First-principles data

We ran PET-OMAD-S (machine-learned potential) on tetragonal CCd4Cl4 [I4/mmm, tetragonal] and found that its ΔEf is -0.3 eV/atom.
We ran DFT (PBEsol) on tetragonal ordered SnS0.5Se0.5 [P4/mmm, tetragonal] and found that its ΔEf is -0.4 eV/atom.
When hexagonal PbS2Ta [P63/mmc, hexagonal] is calculated with r2SCAN meta-GGA, the ΔEf is -1.0 eV/atom.
When TaSbO5 [Pmma] is calculated with vdW-DF-cx, the ΔEf is -2.0 eV/atom.